First-principles data

orthorhombic GaAl4Sb5 (space group #44) by HSE06 with spin-orbit coupling => relative weight of the Rashba component in the HSE06 valence-band-edge spin texture 0.00 %